{"formula": "Ag2GaInSe4", "sg": "I-4", "xc": "r2SCAN meta-GGA", "second-order elastic constant C11 [GPa]": 48.09, "second-order elastic constant C12 [GPa]": 39.26, "second-order elastic constant C13 [GPa]": 10.94, "second-order elastic constant C33 [GPa]": 22.30, "second-order elastic constant C44 [GPa]": -3.04}
{"formula": "GaMgNi2", "sg": "Fm-3m", "case": "on the lattice of MgPd2Ga", "xc": "PET-OMat-S (machine-learned potential)", "second-order elastic constant C11 [GPa]": 49.12, "second-order elastic constant C12 [GPa]": 39.47, "second-order elastic constant C44 [GPa]": -3.18}
{"formula": "Ru3V2", "sg": "I4/mmm", "xc": "MACE-MPA-0 (machine-learned potential)", "second-order elastic constant C11 [GPa]": 307.3, "second-order elastic constant C12 [GPa]": 138.4, "second-order elastic constant C13 [GPa]": 177.8, "second-order elastic constant C33 [GPa]": 359.4, "second-order elastic constant C44 [GPa]": -17.24}
{"formula": "Bi4BrClLa2O8", "sg": "I4/mmm", "xc": "MACE-MPA-0 (machine-learned potential)", "second-order elastic constant C11 [GPa]": 169.3, "second-order elastic constant C12 [GPa]": 52.54, "second-order elastic constant C13 [GPa]": 28.25, "second-order elastic constant C33 [GPa]": 55.90, "second-order elastic constant C44 [GPa]": -6.49}
{"formula": "Nb3Al4", "sg": "I4/mmm", "xc": "PET-OMAD-S (machine-learned potential)", "second-order elastic constant C11 [GPa]": 119.5, "second-order elastic constant C12 [GPa]": 134.6, "second-order elastic constant C13 [GPa]": 108.6, "second-order elastic constant C33 [GPa]": 172.0, "second-order elastic constant C44 [GPa]": 64.40}
{"formula": "VWGe", "sg": "P4/nmm", "xc": "PET-OMat-S (machine-learned potential)", "second-order elastic constant C11 [GPa]": 146.2, "second-order elastic constant C12 [GPa]": 254.5, "second-order elastic constant C13 [GPa]": 118.0, "second-order elastic constant C33 [GPa]": 337.4, "second-order elastic constant C44 [GPa]": 49.98}
{"formula": "AgBSi4N4", "sg": "P-43m", "xc": "DFT (PBEsol)", "remark": "doubtful: the cell is unstable against strain in DFT", "second-order elastic constant C11 [GPa]": 35.14, "second-order elastic constant C12 [GPa]": 36.59, "second-order elastic constant C44 [GPa]": -13.44}
{"formula": "AgPdTa", "sg": "I4mm", "xc": "DFT (PBEsol)", "remark": "doubtful: the cell is unstable against strain in DFT", "second-order elastic constant C11 [GPa]": 206.2, "second-order elastic constant C12 [GPa]": 236.2, "second-order elastic constant C13 [GPa]": 156.2, "second-order elastic constant C33 [GPa]": 308.4, "second-order elastic constant C44 [GPa]": 91.10}
{"formula": "Bi4SiTe7", "sg": "P-3m1", "xc": "GFN1-xTB (tight binding)", "second-order elastic constant C11 [GPa]": 54.01, "second-order elastic constant C12 [GPa]": 76.54, "second-order elastic constant C13 [GPa]": 60.04, "second-order elastic constant C33 [GPa]": 88.85, "second-order elastic constant C44 [GPa]": 30.12}
{"formula": "Zr3Ir", "sg": "Pm-3n", "case": "on the lattice of Nb3Ir", "xc": "MACE-MPA-0 (machine-learned potential)", "second-order elastic constant C11 [GPa]": 253.5, "second-order elastic constant C12 [GPa]": 199.2, "second-order elastic constant C44 [GPa]": -31.64}
{"formula": "CIn2N2O2", "sg": "P6_3/mmc", "xc": "MACE-MPA-0 (machine-learned potential)", "second-order elastic constant C11 [GPa]": 140.1, "second-order elastic constant C12 [GPa]": 143.5, "second-order elastic constant C13 [GPa]": 114.3, "second-order elastic constant C33 [GPa]": 205.1, "second-order elastic constant C44 [GPa]": 16.53}
{"formula": "PbCdTe2", "sg": "P3m1", "xc": "MACE-MPA-0 (machine-learned potential)", "second-order elastic constant C11 [GPa]": 35.66, "second-order elastic constant C12 [GPa]": 19.66, "second-order elastic constant C13 [GPa]": 22.28, "second-order elastic constant C33 [GPa]": 43.57, "second-order elastic constant C44 [GPa]": -1.03}